Computed values

1. NiCuZnAl [P4mm, No. 99]: r²SCAN theoretical band gap 0.00 eV